Relaxed structures from a DFT study of CH3 adsorbed on Si-terminated CoSi2(111) precovered with 6.3 CH2CHCH2 per nm²

They can include metastable forms and reference structures, such as a clean host or a free molecule. Learned potentials proposed many of the starting structures, and made any amorphous part.

A slab (C22Co36H38Si72), relaxed in rev-vdW-DF2 with the first 54 atoms held:
168
Lattice="11.3475 0 0 -5.6737 9.8272 0 0 0 30" pbc="T T F"
Si 0 2.184 6
Si 3.783 2.184 6
Si 7.565 2.184 6
Si -1.891 5.46 6
Si 1.891 5.46 6
Si 5.674 5.46 6
Si -3.782 8.735 6
Si 0 8.735 6
Si 3.783 8.735 6
Co 1.891 1.092 6.772
Co 5.674 1.092 6.772
Co 9.456 1.092 6.772
Co 0 4.368 6.772
Co 3.783 4.368 6.772
Co 7.565 4.368 6.772
Co -1.891 7.643 6.772
Co 1.891 7.643 6.772
Co 5.674 7.643 6.772
Si 0 0 7.544
Si 3.783 0 7.544
Si 7.565 0 7.544
Si -1.891 3.276 7.544
Si 1.891 3.276 7.544
Si 5.674 3.276 7.544
Si -3.783 6.552 7.544
Si 0 6.552 7.544
Si 3.783 6.552 7.544
Si 1.891 1.092 9.088
Si 5.674 1.092 9.088
Si 9.456 1.092 9.088
Si 0 4.368 9.088
Si 3.783 4.368 9.088
Si 7.565 4.368 9.088
Si -1.891 7.643 9.088
Si 1.891 7.643 9.088
Si 5.674 7.643 9.088
Co 0 0 9.861
Co 3.783 0 9.861
Co 7.565 0 9.861
Co -1.891 3.276 9.861
Co 1.891 3.276 9.861
Co 5.674 3.276 9.861
Co -3.783 6.552 9.861
Co 0 6.552 9.861
Co 3.783 6.552 9.861
Si 0 2.184 10.633
Si 3.783 2.184 10.633
Si 7.565 2.184 10.633
Si -1.891 5.46 10.633
Si 1.891 5.46 10.633
Si 5.674 5.46 10.633
Si -3.782 8.735 10.633
Si 0 8.735 10.633
Si 3.783 8.735 10.633
Si 1.881 3.25 12.138
Si 5.667 3.256 12.135
Si 9.456 3.271 12.145
Si -3.77 6.54 12.147
Si -0.022 6.52 12.15
Si 3.781 6.527 12.137
Si -1.919 9.794 12.148
Si 1.901 9.813 12.127
Si 5.683 9.797 12.146
Co -0.028 8.709 12.929
Co -0.017 2.159 13.023
Co 3.751 2.153 13.01
Co 7.546 2.156 13.01
Co 1.873 5.424 13.016
Co 5.661 5.433 13.02
Co 3.759 8.706 13.012
Co -1.908 5.461 13.075
Co -3.787 8.694 13.075
Si 5.662 1.064 13.5
Si 9.45 1.071 13.537
Si 3.779 4.348 13.548
Si 7.56 4.343 13.538
Si 1.864 7.63 13.503
Si 1.878 1.067 13.567
Si -0.012 4.353 13.56
Si 5.657 7.627 13.552
Si -1.858 7.66 13.673
Si 0.582 9.062 15.234
Si 8.295 2.543 15.301
Si 0.752 2.606 15.299
Si 4.517 2.587 15.254
Si 6.389 5.828 15.291
Si 2.645 5.862 15.261
Si 4.465 9.129 15.313
Si -1.193 5.872 15.367
Si -3.126 9.114 15.382
Co 6.413 1.446 15.564
Co 2.647 1.491 15.625
Co 10.228 1.496 15.589
Co 8.294 4.729 15.606
Co 0.75 4.808 15.614
Co 4.527 4.757 15.641
Co 6.345 8.019 15.64
Co 2.553 8.069 15.572
Co -1.27 8.041 16.005
Si 8.257 0.376 16.618
Si 4.533 0.502 16.608
Si 6.391 3.627 16.642
Si -1.143 3.664 16.593
Si 2.635 3.699 16.627
Si 0.777 6.941 16.608
Si 4.466 6.949 16.64
Si 0.716 0.454 16.671
Si -3.179 6.838 16.699
C -0.988 8.309 18.074
H 7.392 2.424 18.405
H 6.79 5.913 18.382
H 3.091 6.132 18.383
C 0.152 7.351 18.372
H 4.008 9.624 18.416
C -0.84 9.786 18.395
C 8.817 0.479 18.48
H 1.782 2.561 18.533
C 6.769 3.326 18.522
C 2.476 3.42 18.509
C -1.045 3.664 18.479
C -3.761 6.662 18.539
C 3.846 6.937 18.47
H -1.909 7.954 18.533
C 0.895 0.05 18.573
H 9.251 1.483 18.552
H 3.279 7.864 18.595
H 5.952 8.961 18.627
H -3.726 9.551 18.633
H 5.84 0.246 18.73
H -0.242 3.001 18.824
H 7.441 4.128 18.847
H -0.815 4.675 18.83
H -0.26 6.444 18.835
H -4.29 7.591 18.764
H 3.43 3.027 18.888
H 9.363 3.351 18.949
H 1.208 5.157 18.947
H 0.923 7.745 19.049
H 4.099 0.303 19.14
H 5.074 2.23 19.4
C 1.943 4.491 19.399
C 5.781 3.039 19.592
C 8.062 0.174 19.727
H -2.45 5.325 19.734
H 5.125 5.661 19.706
C -2.949 6.295 19.732
C 4.671 6.653 19.667
C 0.561 0.859 19.778
H 1.957 9.002 19.827
H -0.49 1.119 19.921
H 2.488 0.938 20.682
C 1.424 1.185 20.748
C 2.248 4.666 20.689
C 4.832 7.474 20.712
C 7.957 1 20.774
H 8.381 2.007 20.762
C 5.78 3.617 20.798
C -2.827 7.064 20.823
H 4.373 8.465 20.754
H -3.315 8.04 20.898
H 6.495 4.401 21.062
H 2.974 4.035 21.202
H 1.791 5.469 21.272
H 1.1 1.73 21.635
H 5.073 3.316 21.573
H 5.435 7.174 21.571
H 7.429 0.704 21.681
H -2.233 6.738 21.68

A slab (C22Co36H38Si72), relaxed in rev-vdW-DF2 with the first 54 atoms held:
168
Lattice="11.3475 0 0 -5.6737 9.8272 0 0 0 30" pbc="T T F"
Si 0 2.184 6
Si 3.783 2.184 6
Si 7.565 2.184 6
Si -1.891 5.46 6
Si 1.891 5.46 6
Si 5.674 5.46 6
Si -3.782 8.735 6
Si 0 8.735 6
Si 3.783 8.735 6
Co 1.891 1.092 6.772
Co 5.674 1.092 6.772
Co 9.456 1.092 6.772
Co 0 4.368 6.772
Co 3.783 4.368 6.772
Co 7.565 4.368 6.772
Co -1.891 7.643 6.772
Co 1.891 7.643 6.772
Co 5.674 7.643 6.772
Si 0 0 7.544
Si 3.783 0 7.544
Si 7.565 0 7.544
Si -1.891 3.276 7.544
Si 1.891 3.276 7.544
Si 5.674 3.276 7.544
Si -3.783 6.552 7.544
Si 0 6.552 7.544
Si 3.783 6.552 7.544
Si 1.891 1.092 9.088
Si 5.674 1.092 9.088
Si 9.456 1.092 9.088
Si 0 4.368 9.088
Si 3.783 4.368 9.088
Si 7.565 4.368 9.088
Si -1.891 7.643 9.088
Si 1.891 7.643 9.088
Si 5.674 7.643 9.088
Co 0 0 9.861
Co 3.783 0 9.861
Co 7.565 0 9.861
Co -1.891 3.276 9.861
Co 1.891 3.276 9.861
Co 5.674 3.276 9.861
Co -3.783 6.552 9.861
Co 0 6.552 9.861
Co 3.783 6.552 9.861
Si 0 2.184 10.633
Si 3.783 2.184 10.633
Si 7.565 2.184 10.633
Si -1.891 5.46 10.633
Si 1.891 5.46 10.633
Si 5.674 5.46 10.633
Si -3.782 8.735 10.633
Si 0 8.735 10.633
Si 3.783 8.735 10.633
Si 1.884 3.25 12.138
Si 5.665 3.256 12.137
Si 9.455 3.271 12.143
Si -3.771 6.541 12.147
Si -0.02 6.521 12.149
Si 3.781 6.526 12.138
Si -1.918 9.794 12.149
Si 1.902 9.815 12.127
Si 5.685 9.796 12.145
Co -0.025 8.71 12.929
Co -0.016 2.158 13.019
Co 3.751 2.155 13.014
Co 7.546 2.157 13.01
Co 1.875 5.424 13.017
Co 5.658 5.434 13.023
Co 3.762 8.707 13.01
Co -1.909 5.461 13.071
Co -3.784 8.693 13.078
Si 5.661 1.065 13.503
Si 9.45 1.071 13.535
Si 7.558 4.344 13.535
Si 1.867 7.63 13.499
Si 1.878 1.064 13.565
Si 3.78 4.347 13.561
Si -0.012 4.353 13.551
Si 5.658 7.627 13.551
Si -1.853 7.66 13.673
Si 0.587 9.062 15.234
Si 8.292 2.545 15.298
Si 0.755 2.603 15.291
Si 4.51 2.585 15.268
Si 6.378 5.827 15.296
Si 2.646 5.87 15.261
Si 4.473 9.135 15.312
Si -1.191 5.864 15.363
Si -3.113 9.103 15.389
Co 6.41 1.446 15.567
Co 2.644 1.481 15.623
Co 10.228 1.5 15.586
Co 8.288 4.733 15.6
Co 0.755 4.805 15.601
Co 6.348 8.02 15.637
Co 2.562 8.077 15.565
Co 4.515 4.755 15.669
Co -1.251 8.025 16.01
Si 8.258 0.384 16.621
Si 4.535 0.486 16.612
Si 6.392 3.63 16.641
Si -1.147 3.665 16.572
Si 2.618 3.698 16.641
Si 0.794 6.931 16.601
Si 4.465 6.961 16.646
Si 0.72 0.456 16.673
Si -3.176 6.845 16.695
C -0.921 8.264 18.084
H 7.291 2.369 18.428
H 6.855 5.842 18.376
H 3.073 6.231 18.423
C 0.268 7.362 18.379
H 4.015 9.711 18.447
C -0.844 9.751 18.402
C 8.806 0.543 18.486
H 9.212 1.56 18.531
H 1.393 2.806 18.535
C 2.384 3.273 18.504
C 6.731 3.313 18.522
C -1.069 3.698 18.457
C -3.758 6.651 18.532
C 3.85 7.017 18.479
H -1.821 7.86 18.542
C 0.89 0.034 18.572
H 3.101 2.446 18.641
H 3.3 7.958 18.573
H 5.943 8.947 18.607
H -3.733 9.524 18.629
H -4.354 7.541 18.744
H 5.812 0.259 18.763
H -0.428 2.896 18.841
H -0.632 4.655 18.767
H -2.057 3.59 18.916
H 7.448 4.068 18.869
H -0.04 6.459 18.927
H 1.07 7.836 18.956
H 4.066 0.232 19.134
H 4.883 2.415 19.318
C 5.687 3.113 19.557
C 2.551 4.264 19.596
C 8.055 0.26 19.743
H 3.561 4.653 19.711
H -2.302 5.458 19.713
H 5.255 5.849 19.71
C -2.922 6.356 19.73
C 4.687 6.781 19.684
C 0.556 0.813 19.797
H -0.497 1.066 19.949
H 1.955 9.089 19.87
H 0.612 4.29 20.493
C 1.635 4.667 20.485
H 2.482 0.871 20.706
H 8.363 2.119 20.733
C 1.418 1.114 20.776
C 7.947 1.11 20.771
C 5.718 3.665 20.776
C -2.903 7.112 20.837
C 4.75 7.584 20.754
H 4.199 8.526 20.812
H -3.503 8.022 20.922
H 6.518 4.349 21.074
H 1.904 5.39 21.259
H 4.941 3.458 21.513
H 5.369 7.321 21.613
H 7.423 0.831 21.686
H 1.093 1.633 21.678
H -2.279 6.843 21.691

A slab (C22Co36H38Si72), relaxed in rev-vdW-DF2 with the first 54 atoms held:
168
Lattice="11.3475 0 0 -5.6737 9.8272 0 0 0 30" pbc="T T F"
Si 0 2.184 6
Si 3.783 2.184 6
Si 7.565 2.184 6
Si -1.891 5.46 6
Si 1.891 5.46 6
Si 5.674 5.46 6
Si -3.782 8.735 6
Si 0 8.735 6
Si 3.783 8.735 6
Co 1.891 1.092 6.772
Co 5.674 1.092 6.772
Co 9.456 1.092 6.772
Co 0 4.368 6.772
Co 3.783 4.368 6.772
Co 7.565 4.368 6.772
Co -1.891 7.643 6.772
Co 1.891 7.643 6.772
Co 5.674 7.643 6.772
Si 0 0 7.544
Si 3.783 0 7.544
Si 7.565 0 7.544
Si -1.891 3.276 7.544
Si 1.891 3.276 7.544
Si 5.674 3.276 7.544
Si -3.783 6.552 7.544
Si 0 6.552 7.544
Si 3.783 6.552 7.544
Si 1.891 1.092 9.088
Si 5.674 1.092 9.088
Si 9.456 1.092 9.088
Si 0 4.368 9.088
Si 3.783 4.368 9.088
Si 7.565 4.368 9.088
Si -1.891 7.643 9.088
Si 1.891 7.643 9.088
Si 5.674 7.643 9.088
Co 0 0 9.861
Co 3.783 0 9.861
Co 7.565 0 9.861
Co -1.891 3.276 9.861
Co 1.891 3.276 9.861
Co 5.674 3.276 9.861
Co -3.783 6.552 9.861
Co 0 6.552 9.861
Co 3.783 6.552 9.861
Si 0 2.184 10.633
Si 3.783 2.184 10.633
Si 7.565 2.184 10.633
Si -1.891 5.46 10.633
Si 1.891 5.46 10.633
Si 5.674 5.46 10.633
Si -3.782 8.735 10.633
Si 0 8.735 10.633
Si 3.783 8.735 10.633
Si 1.911 3.265 12.129
Si -0.003 6.532 12.134
Si 3.779 6.545 12.147
Si 7.555 6.522 12.136
Si -1.893 9.811 12.135
Si 1.899 9.818 12.148
Si 5.648 9.8 12.147
Si 5.689 3.241 12.152
Si 9.433 3.233 12.152
Co -0.014 2.154 12.926
Co 3.77 2.16 13.025
Co -1.922 5.42 13.004
Co 1.875 5.435 13.014
Co 5.661 5.428 13.024
Co -3.811 8.706 12.997
Co -0.019 8.711 13.015
Co 7.573 2.135 13.092
Co 3.756 8.742 13.071
Si 1.876 1.082 13.51
Si -0.009 4.334 13.491
Si -1.905 7.62 13.517
Si 1.879 7.625 13.547
Si 5.652 7.625 13.534
Si 5.662 1.076 13.564
Si 7.559 4.332 13.574
Si 3.776 4.354 13.553
Si 9.509 1.109 13.691
Si 0.59 2.504 15.232
Si -1.163 5.848 15.246
Si -3.043 9.134 15.231
Si 4.476 2.602 15.339
Si 2.609 5.841 15.317
Si 6.427 5.862 15.287
Si 0.685 9.117 15.306
Si 8.261 2.522 15.416
Si 4.462 9.12 15.369
Co 2.58 1.526 15.591
Co 0.733 4.721 15.551
Co 8.326 4.743 15.644
Co 4.537 4.792 15.615
Co -1.175 8.02 15.592
Co 2.587 8.023 15.625
Co 6.404 8.073 15.567
Co 6.347 1.474 15.656
Co 10.125 1.434 16.049
Si 0.814 0.363 16.584
Si 4.445 0.392 16.644
Si 2.565 3.673 16.645
Si 6.401 3.706 16.639
Si -1.14 3.75 16.62
Si 0.681 6.914 16.605
Si 4.569 6.935 16.63
Si -3.06 6.961 16.582
Si 8.158 0.297 16.755
C -0.781 1.624 18.104
C -0.613 3.114 18.337
C 0.409 0.715 18.399
H 0.441 3.404 18.415
C -3.533 7.026 18.406
H -2.539 9.292 18.391
C 3.007 3.894 18.537
H 3.441 4.903 18.54
C 0.812 6.676 18.511
H 3.192 7.12 18.528
C 4.276 7.311 18.509
H 4.372 8.406 18.519
H 0.989 9.449 18.469
C -1.535 9.736 18.5
C 7.547 0.263 18.618
H 9.673 1.26 18.612
H 3.863 3.202 18.575
C 6.324 3.667 18.558
H 1.503 5.819 18.559
H 7.082 6.229 18.579
H -4.032 7.977 18.631
H -0.864 8.895 18.72
H 7.147 1.27 18.776
H 5.746 2.754 18.796
H 8.357 2.927 18.908
H 5.715 4.513 18.896
H 1.337 7.535 18.949
H -5.563 9.636 18.942
H 1.228 1.192 18.951
H -1.062 5.596 18.965
H -2.701 6.889 19.1
H -1.117 3.487 19.237
C 7.613 3.625 19.295
C -0.373 6.354 19.349
C 4.089 0.874 19.624
H 3.242 1.557 19.61
C 2.203 3.695 19.781
C 4.848 6.746 19.764
C 2.588 9.636 19.849
H 1.732 2.721 19.931
H 4.718 5.673 19.93
H 2.782 8.567 19.946
C 7.909 4.33 20.392
C -0.612 6.902 20.546
C 4.919 0.948 20.672
H 2.499 5.585 20.732
H 5.535 8.534 20.706
H 5.784 0.294 20.787
C 2.068 4.582 20.774
H 7.205 5.045 20.823
C 5.396 7.452 20.761
C 8.619 0.579 20.886
H 8.439 1.655 20.906
H 8.874 4.226 20.894
H 0.055 7.656 20.974
H -1.485 6.626 21.14
H 4.754 1.688 21.458
H 1.498 4.334 21.671
H 5.728 6.963 21.678
H 9.097 0.136 21.761

A slab (C22Co36H38Si72), relaxed in rev-vdW-DF2 with the first 54 atoms held:
168
Lattice="11.3475 0 0 -5.6737 9.8272 0 0 0 30" pbc="T T F"
Si 0 2.184 6
Si 3.783 2.184 6
Si 7.565 2.184 6
Si -1.891 5.46 6
Si 1.891 5.46 6
Si 5.674 5.46 6
Si -3.782 8.735 6
Si 0 8.735 6
Si 3.783 8.735 6
Co 1.891 1.092 6.772
Co 5.674 1.092 6.772
Co 9.456 1.092 6.772
Co 0 4.368 6.772
Co 3.783 4.368 6.772
Co 7.565 4.368 6.772
Co -1.891 7.643 6.772
Co 1.891 7.643 6.772
Co 5.674 7.643 6.772
Si 0 0 7.544
Si 3.783 0 7.544
Si 7.565 0 7.544
Si -1.891 3.276 7.544
Si 1.891 3.276 7.544
Si 5.674 3.276 7.544
Si -3.783 6.552 7.544
Si 0 6.552 7.544
Si 3.783 6.552 7.544
Si 1.891 1.092 9.088
Si 5.674 1.092 9.088
Si 9.456 1.092 9.088
Si 0 4.368 9.088
Si 3.783 4.368 9.088
Si 7.565 4.368 9.088
Si -1.891 7.643 9.088
Si 1.891 7.643 9.088
Si 5.674 7.643 9.088
Co 0 0 9.861
Co 3.783 0 9.861
Co 7.565 0 9.861
Co -1.891 3.276 9.861
Co 1.891 3.276 9.861
Co 5.674 3.276 9.861
Co -3.783 6.552 9.861
Co 0 6.552 9.861
Co 3.783 6.552 9.861
Si 0 2.184 10.633
Si 3.783 2.184 10.633
Si 7.565 2.184 10.633
Si -1.891 5.46 10.633
Si 1.891 5.46 10.633
Si 5.674 5.46 10.633
Si -3.782 8.735 10.633
Si 0 8.735 10.633
Si 3.783 8.735 10.633
Si 1.881 3.249 12.137
Si 5.667 3.261 12.135
Si 9.453 3.272 12.146
Si -0.023 6.516 12.149
Si 3.782 6.525 12.137
Si -1.919 9.792 12.148
Si 1.905 9.817 12.125
Si 5.686 9.796 12.146
Si -3.77 6.537 12.151
Co -0.022 8.706 12.921
Co -0.017 2.155 13.02
Co 3.749 2.157 13.011
Co 7.545 2.162 13.01
Co 1.87 5.423 13.012
Co 5.66 5.433 13.029
Co 3.763 8.707 13.009
Co -1.911 5.458 13.08
Co -3.78 8.692 13.08
Si 5.657 1.062 13.481
Si 9.447 1.073 13.535
Si 1.869 7.629 13.494
Si 5.659 7.628 13.55
Si 1.879 1.064 13.568
Si -0.013 4.348 13.557
Si 3.777 4.349 13.554
Si 7.559 4.345 13.56
Si -1.847 7.655 13.676
Si 0.585 9.063 15.219
Si 8.288 2.547 15.31
Si 0.753 2.584 15.303
Si 4.511 2.594 15.259
Si 6.371 5.837 15.305
Si 2.634 5.872 15.256
Si 4.467 9.136 15.315
Si -1.202 5.845 15.377
Si -3.095 9.092 15.388
Co 6.407 1.451 15.527
Co 2.651 1.473 15.63
Co 10.218 1.496 15.585
Co 0.751 4.789 15.609
Co 6.35 8.029 15.633
Co 2.557 8.079 15.562
Co 8.267 4.73 15.652
Co 4.504 4.769 15.657
Co -1.235 8.007 16.012
Si 8.234 0.387 16.615
Si 4.538 0.479 16.593
Si -1.144 3.65 16.593
Si 2.62 3.693 16.637
Si 0.799 6.922 16.592
Si 4.465 6.968 16.646
Si 0.735 0.423 16.652
Si 6.375 3.636 16.66
Si -3.187 6.876 16.703
C -0.859 8.249 18.078
C -0.667 9.732 18.339
H 6.911 5.835 18.409
H 3.066 6.308 18.447
C 0.284 7.292 18.38
H 9.611 0.026 18.487
H 6.058 0.173 18.489
C 8.674 0.6 18.498
H 6.834 2.142 18.469
C 6.196 3.04 18.501
C 2.425 3.278 18.509
C -1.116 3.672 18.488
C -3.756 6.699 18.541
C 3.856 7.083 18.479
H 3.32 8.036 18.535
C 0.604 0.262 18.577
H 8.985 1.651 18.559
H 3.129 2.439 18.642
H 5.163 2.657 18.564
H 1.422 2.836 18.579
H -1.777 7.914 18.559
H 5.694 9.155 18.686
H -0.587 4.574 18.817
H 6.936 7.546 18.772
H -0.581 2.811 18.905
H 9.216 3.68 18.9
H -0.08 6.373 18.859
H -0.035 1.064 18.973
H 1.083 7.695 19.013
H -3.108 9.236 19.09
H 4.436 0.294 19.193
C 1.82 0.133 19.421
H -2.058 5.692 19.532
C 2.65 4.277 19.578
H 3.666 4.669 19.641
C 6.54 3.772 19.75
C -2.845 6.429 19.692
C 4.677 6.875 19.701
C 7.952 0.245 19.758
H 7.501 4.29 19.78
H 5.254 5.95 19.757
H 1.838 9.076 19.84
H 0.744 4.311 20.535
C 1.768 4.687 20.499
C 2.025 0.782 20.571
C 7.911 1.029 20.841
H 8.354 2.027 20.849
C 4.716 7.698 20.757
H 4.16 8.637 20.793
H 4.86 3.241 20.947
C 5.819 3.759 20.876
C -2.933 6.991 20.905
H 1.311 1.515 20.957
H -3.69 7.739 21.141
H 2.925 0.613 21.167
H 2.058 5.416 21.26
H 5.316 7.446 21.633
H -2.229 6.72 21.695
H 7.423 0.702 21.761
H 6.172 4.274 21.773

A slab (C21Co36H35Si72), relaxed in rev-vdW-DF2 with the first 54 atoms held:
164
Lattice="11.3475 0 0 -5.6737 9.8272 0 0 0 30" pbc="T T F"
Si 0 2.184 6
Si 3.783 2.184 6
Si 7.565 2.184 6
Si -1.891 5.46 6
Si 1.891 5.46 6
Si 5.674 5.46 6
Si -3.782 8.735 6
Si 0 8.735 6
Si 3.783 8.735 6
Co 1.891 1.092 6.772
Co 5.674 1.092 6.772
Co 9.456 1.092 6.772
Co 0 4.368 6.772
Co 3.783 4.368 6.772
Co 7.565 4.368 6.772
Co -1.891 7.643 6.772
Co 1.891 7.643 6.772
Co 5.674 7.643 6.772
Si 0 0 7.544
Si 3.783 0 7.544
Si 7.565 0 7.544
Si -1.891 3.276 7.544
Si 1.891 3.276 7.544
Si 5.674 3.276 7.544
Si -3.783 6.552 7.544
Si 0 6.552 7.544
Si 3.783 6.552 7.544
Si 1.891 1.092 9.088
Si 5.674 1.092 9.088
Si 9.456 1.092 9.088
Si 0 4.368 9.088
Si 3.783 4.368 9.088
Si 7.565 4.368 9.088
Si -1.891 7.643 9.088
Si 1.891 7.643 9.088
Si 5.674 7.643 9.088
Co 0 0 9.861
Co 3.783 0 9.861
Co 7.565 0 9.861
Co -1.891 3.276 9.861
Co 1.891 3.276 9.861
Co 5.674 3.276 9.861
Co -3.783 6.552 9.861
Co 0 6.552 9.861
Co 3.783 6.552 9.861
Si 0 2.184 10.633
Si 3.783 2.184 10.633
Si 7.565 2.184 10.633
Si -1.891 5.46 10.633
Si 1.891 5.46 10.633
Si 5.674 5.46 10.633
Si -3.782 8.735 10.633
Si 0 8.735 10.633
Si 3.783 8.735 10.633
Si 1.881 3.254 12.141
Si 5.665 3.254 12.135
Si -3.774 6.54 12.148
Si -0.025 6.522 12.15
Si 3.78 6.531 12.139
Si -1.919 9.796 12.144
Si 1.903 9.815 12.124
Si 5.68 9.796 12.147
Si 9.454 3.272 12.155
Co -0.024 8.713 12.906
Co -0.015 2.159 13.023
Co 3.75 2.152 13.014
Co 7.545 2.152 13.009
Co 1.869 5.429 13.007
Co 5.657 5.428 13.023
Co 3.759 8.711 13.022
Co -1.912 5.467 13.076
Co -3.789 8.691 13.073
Si 5.658 1.059 13.493
Si 9.453 1.069 13.546
Si 3.771 4.349 13.548
Si 7.555 4.34 13.543
Si 1.861 7.633 13.499
Si 5.653 7.623 13.549
Si 1.883 1.062 13.557
Si -0.01 4.36 13.56
Si -1.846 7.676 13.67
Si 0.531 9.036 15.223
Si 8.25 2.515 15.261
Si 0.755 2.582 15.27
Si 4.501 2.577 15.265
Si 6.351 5.813 15.295
Si -1.242 5.899 15.342
Si 2.6 5.853 15.262
Si 4.448 9.115 15.32
Si -3.138 9.105 15.368
Co 6.386 1.417 15.564
Co 2.633 1.484 15.631
Co 10.218 1.498 15.634
Co 4.488 4.747 15.648
Co 8.264 4.703 15.644
Co 6.331 8.002 15.639
Co 2.526 8.073 15.578
Co 0.688 4.794 15.654
Co -1.309 8.027 16.043
Si -1.192 3.648 16.421
Si 0.718 0.409 16.643
Si 8.241 0.375 16.634
Si 4.517 0.483 16.624
Si 6.358 3.61 16.642
Si 2.585 3.698 16.628
Si 4.432 6.935 16.637
Si 0.758 6.951 16.609
Si -3.218 6.836 16.688
C -1.019 8.27 18.112
H 7.145 2.248 18.393
H 6.798 5.863 18.387
H 2.987 6.259 18.423
C 0.146 7.333 18.373
C -0.882 9.753 18.418
C 0.878 0.009 18.524
H 9.733 0.011 18.455
C 8.798 0.594 18.498
C 6.633 3.213 18.521
C 2.512 3.628 18.545
C -3.643 6.479 18.53
C 3.829 6.975 18.478
H 9.117 1.647 18.556
H -1.924 7.898 18.591
H 3.374 7.963 18.606
H -3.784 9.404 18.616
H 5.861 8.982 18.658
H 5.785 0.221 18.784
H 2.547 2.546 18.761
H -0.219 6.39 18.798
H 7.378 3.906 18.932
H 0.359 3.988 18.909
H 3.455 4.053 18.915
H -2.139 4.907 18.946
H -3.995 7.388 19.038
H 4.035 0.278 19.136
H 0.916 7.728 19.05
H 4.735 2.328 19.186
C 1.364 4.229 19.28
C -2.675 5.752 19.401
H -0.185 1.69 19.513
C 5.536 3 19.496
C 0.662 1.002 19.616
C 4.678 6.636 19.647
C 8.06 0.218 19.738
H 5.088 5.623 19.668
H 2.031 9.015 19.822
C 1.491 5 20.366
C 1.417 1.075 20.717
C 5.5 3.507 20.733
C -2.432 6.055 20.683
C 4.927 7.446 20.684
H 4.528 8.463 20.742
C 7.879 1.029 20.786
H 8.225 2.066 20.776
H 2.471 5.266 20.77
H 2.269 0.405 20.87
H 0.619 5.404 20.884
H 6.291 4.165 21.105
H -2.935 6.892 21.176
H -1.724 5.479 21.281
H 4.677 3.283 21.415
H 1.22 1.814 21.495
H 5.544 7.112 21.52
H 7.367 0.688 21.687
